DFT results

tetragonal Ti2ZrVGe2 (P-4m2), ε_biax = -1% in the (001) plane
functional: HSEsol
remark: without LO-TO splitting
highest zone-center phonon: 359 cm-1

rhombohedral lanthanum dibromide (LaBr2) (R3m), ε_biax = +1.2% in the (0001) plane
functional: r²SCAN+D3(BJ)
remark: without LO-TO splitting
highest zone-center phonon: 178 cm-1

monoclinic NiCo4Pd (P2/m)
functional: PET-OMat-S (machine-learned potential)
remark: without LO-TO splitting
highest zone-center phonon: 287 cm-1

tetragonal Pb4SSe2Te (P4/mmm), ε_biax = -1% in the (001) plane
functional: LDA
remark: without LO-TO splitting
highest zone-center phonon: 181 cm-1

orthorhombic TaW3Mo4 (Pmmm), ε_biax = +0.75% in the (100) plane
functional: EAM (force field)
remark: without LO-TO splitting
highest zone-center phonon: 257 cm-1

tetragonal Al4PAs2Sb (P-42m), +2.4% axial strain in the [110] direction
functional: PBEsol
remark: without LO-TO splitting
highest zone-center phonon: 385 cm-1

Ge3Si2C (P3m1), -0.5% biaxial strain in the (10-10) plane
functional: SevenNet-0 (machine-learned potential)
remark: without LO-TO splitting
highest zone-center phonon: 680 cm-1

WRuCo2 (P4/mmm)
functional: HSE12s
remark: without LO-TO splitting
highest zone-center phonon: 325 cm-1

Ba2SrY (Pmmm)
functional: PET-MAD-S 1.6 (machine-learned potential)
remark: without LO-TO splitting
highest zone-center phonon: 106 cm-1

orthorhombic TaPt2 (Immm), [100]–[010] shear strain: +2.4%
functional: HSE06
remark: without LO-TO splitting
highest zone-center phonon: 175 cm-1

triclinic Au2InAlS2Se2 (P1)
functional: HSE06
remark: without LO-TO splitting
highest zone-center phonon: 415 cm-1

cubic InYScAl (F-43m)
functional: HISS
remark: without LO-TO splitting
highest zone-center phonon: 237 cm-1

rhombohedral CaGa2As2O7 (R32)
functional: LDA
remark: without LO-TO splitting
highest zone-center phonon: 924 cm-1

half-Heusler CuMgBi (F-43m), pressure: 3 GPa
functional: PET-OMAD-S (machine-learned potential)
remark: without LO-TO splitting
highest zone-center phonon: 213 cm-1

orthorhombic Si4C3Ge (Pmm2), ε_biax = +2% in the (001) plane
functional: PBEsol
remark: without LO-TO splitting
highest zone-center phonon: 777 cm-1

tetragonal LaCr2Si2C (P4/mmm), -0.5% axial strain in the [001] direction
functional: PBEsol
remark: without LO-TO splitting
highest zone-center phonon: 547 cm-1

tetragonal BaPtSi3 (I4mm)
functional: PBEsol
remark: without LO-TO splitting
highest zone-center phonon: 341 cm-1

monoclinic Sr2CaSnTe2Se2 (P2/m), [001]–[010] shear strain: +2.4%
functional: r2SCAN
remark: without LO-TO splitting
highest zone-center phonon: 212 cm-1

hexagonal La3PdAl3Si2 (P-62m)
functional: HSE06
remark: without LO-TO splitting
highest zone-center phonon: 295 cm-1

orthorhombic ScInS3 (Cmc2_1)
functional: r²SCAN+D3(BJ)
remark: without LO-TO splitting
highest zone-center phonon: 374 cm-1

cubic rubidium calcium bromide
functional: HSE06
remark: without LO-TO splitting
highest zone-center phonon: 201 cm-1

rhombohedral nickel metasilicate (NiSiO3) (R3c)
functional: HSE06
remark: without LO-TO splitting
highest zone-center phonon: 837 cm-1

Ba4AsSe2F (P2/m)
functional: PET-MAD-S 1.6+D3(BJ) (machine-learned potential)
remark: without LO-TO splitting
highest zone-center phonon: 162 cm-1

cubic LaSc3S4 (Pm-3m), ε_biax = -1.5% in the (001) plane
functional: HSE06
remark: without LO-TO splitting
highest zone-center phonon: 413 cm-1